First-principles data

DFT (PBE) predicts that a sheet of SnPtSe4 (C2/m) (2 layers) has an E_vac − E_VBM of 5.34 eV. PET-OMAD-S (machine-learned potential) predicts that AlAsGaSb (R3m) has a lowest Γ-point phonon frequency excluding acoustic modes (imaginary reported as negative) of 52.70 cm-1.